{"compound": "AlGa2La3", "space_group": "P4/mmm", "method": "r2SCAN meta-GGA", "remark": "metallic, and in good metals electrons carry most of the heat", "ratio of bulk to shear moduli (K/G)": 1.76, "longitudinal sound velocity vL [km/s]": 4.02, "transverse speed of sound [km/s]": 2.29, "average elastic wave velocity vm [km/s]": 2.54, "Debye temp. [K]": 252, "minimum phonon thermal conductivity [W/mK]": 0.53}
{"compound": "Ca2PdAuAs2", "space_group": "P-6m2", "method": "r2SCAN meta-GGA", "remark": "metallic, and in good metals electrons carry most of the heat", "ratio of bulk to shear moduli (K/G)": 2.34, "longitudinal sound velocity vL [km/s]": 4.11, "transverse speed of sound [km/s]": 2.14, "average elastic wave velocity vm [km/s]": 2.40, "Debye temp. [K]": 255, "minimum phonon thermal conductivity [W/mK]": 0.60}
{"compound": "Zr9YO20", "space_group": "P1", "method": "r2SCAN meta-GGA", "ratio of bulk to shear moduli (K/G)": 2.70, "longitudinal sound velocity vL [km/s]": 6.49, "transverse speed of sound [km/s]": 3.23, "average elastic wave velocity vm [km/s]": 3.63, "Debye temp. [K]": 478, "minimum phonon thermal conductivity [W/mK]": 1.4}
{"compound": "LiBiF4", "space_group": "I41/a", "method": "r2SCAN meta-GGA", "ratio of bulk to shear moduli (K/G)": 2.95, "longitudinal sound velocity vL [km/s]": 4.28, "transverse speed of sound [km/s]": 2.07, "average elastic wave velocity vm [km/s]": 2.32, "Debye temp. [K]": 294, "minimum phonon thermal conductivity [W/mK]": 0.85}